First-principles data

Compound; Space group; Method; Result
monoclinic Ca₃La₄Cr₂N₈; C2/m, monoclinic; r2SCAN; "density ρ 5.48 g/cc; cohesive energy of the solid 5.18 eV per atom; electronic DOS g(EF) 0.101 per eV per atom"
monoclinic Na₂MnTeO₆; P2₁/c, monoclinic; r2SCAN; "density ρ 5.21 g/cc; energy relative to the most stable decomposition products 124 meV atom⁻¹; cohesive energy of the solid 4.10 eV per atom"
tetragonal Na₂PbHfF₈; I4̄, tetragonal; r2SCAN; "density ρ 5.67 g/cc; energy relative to the most stable decomposition products 26 meV atom⁻¹; cohesive energy of the solid 4.89 eV per atom"
tetragonal Sr₂CoScAsO₃; P4/nmm, tetragonal; r2SCAN; "density ρ 5.27 g/cc; energy relative to the most stable decomposition products -21 meV atom⁻¹; cohesive energy of the solid 5.52 eV per atom; electronic DOS g(EF) 0.13 per eV per atom"